Calculated properties

Within HSE06, interstitial Ge in diamond-cubic Ge in Fd-3m (at the measured lattice, charge +1, spin 1/2, about Cs symmetry, nucleus: Ge with 6 Ge at 2.47 to 2.88 Å, part of the defect, 2.49 Å from the atom with the most spin) (remark: this charge is never the stable one) is found to have a net spin on the atom (in its Voronoi cell) of 0.059 electrons, a net p spin on the atom (in its PAW sphere) of 0.037 electrons and a net d spin on the atom (in its PAW sphere) of 0.004 electrons.
An N atom (bonded to 2 C and Hf, and to Mo of the surface) of intact adsorbed Hf(NMe2)4 on Mo(110) surface with a 1/2 ML (2×1) oxygen overlayer in threefold sites (areal coverage of 0.89 per square nanometer) was studied in PBEsol ΔSCF on r2SCAN+rVV10 geometries (remark: its lab check passed, but had no case like this; partly dissociated, with a bond stretched by over 18%; at best metastable, as a reacted form is lower), where its core-level N 1s binding energy (from the Fermi level, calibrated to one measured line) equals 398.37 eV.
An H atom (neighbours In at 1.83 Å (which has 5 O), In at 2.15 Å (5 O); nearest O at 2.47 and 2.55 Å) at an O vacancy holding one H (charge -1; as H on metal; the missing O was bonded to 3 In and 1 Zn; nearest metals Zn at 1.7 Å, In at 2.0 Å, In at 2.3 Å, In at 2.3 Å and Zn at 3.0 Å) in amorphous InGaZnO4 (a-InGaZnO4) was studied in r²SCAN (remark: such values missed their lab check, which had only other elements; a learned potential made the glass; it may ionize in a larger cell; metals trap two of the electrons, and in HSE06 such forms are almost never as stable as charge +1), where its quadrupole coupling C_Q of ²H equals 0.054 MHz and its field-gradient asymmetry η equals 0.22.
Within transition-state theory on ωB97M-V//r2SCAN+rVV10, the reaction O-Hf(MeCp)2(OMe)* + H2S → O-Hf(MeCp)2(SH)* + MeOH (co-reactant's ligand exchange; following O-H* + Hf(MeCp)2Me(OMe) → O-Hf(MeCp)2(OMe)* + CH4; the grafted Hf is bonded to one O of the surface) on α-cristobalite SiO2(101) with 4.9 single silanols per nm² (1.63 nm² cell) (remark: r2SCAN+rVV10 missed its lab check on barriers; a higher saddle may lie on the way) is found to have a log10 of the rate constant of crossing the barrier in s⁻¹ (from the adsorbed state, 300 °C) of 1.8 and a log10 of the rate constant of crossing the barrier in s⁻¹ (from the adsorbed state, 400 °C) of 3.3.
the gas-phase dissociation ZnCl(OEt) → ZnCl + OEt was studied in PBE0-D3(BJ)//ωB97X-D3(BJ) (remark: not checked against measurements; a structure keeps a stray imaginary mode), where its bond dissociation energy at 0 K equals 3.28 eV.
Within transition-state theory on HSE06-D3(BJ)//r2SCAN+rVV10, the reaction [C2H3O2]* + Ru(acac)3 → acac* + [C2H3O2]Ru(acac)2 (Ru(acac)3 = tris(acetylacetonato)ruthenium) at a full inhibitor layer of acetic acid (bound by AcOH + NH2* → C2H3O2* + NH3; 4.3 per nm²) on amorphous Si3N4 with 4.3 NH2 and 4.3 NH per nm² (1.16 nm² cell, gas at 10 Pa) (remark: not checked against measurements; crowded by its periodic images; from a constrained structure, not a true saddle; its edge-sharing tetrahedra may be unusually reactive; one patch of a glass that a learned potential made; the slab has a lower form; with estimated vibrations) is found to have a log10 of the rate constant of the reaction from the adsorbed state in s⁻¹ (250 °C) of -31.9.
hydrogen transfer from adsorbed SiH2Cl to the Si-terminated (10-11) surface of hexagonal MoSi2 to form adsorbed SiHCl was studied in harmonic transition-state theory on RPBE//rev-vdW-DF2 (remark: no saddle, as the path falls straight to the products), where its log10 of the backward rate constant in s⁻¹ (300 °C, per site at unit coverages) equals 7.4.
acetylacetone (enol) adsorbed on a free sheet of graphene (intact molecule, surface coverage 0.77 nm^-2) was studied in r2SCAN+rVV10, where its net Bader charge on the adsorbate equals -0.01 e and its work function change on adsorption equals -0.12 eV.